Crystal; System; Method; Remark; Energy relative to the bulk cubic (fluorite, Fm-3m) phase and free H2O at 0 K [meV per cation]
a free-standing (111) film of 5 cation layers cut from cubic (fluorite, Fm-3m) CeO2; with 7 H2O taken up on each face per 51 Å² cell; one-shot HSE06 on r²SCAN+rVV10 orbitals and geometries; not checked against measurements; -168.1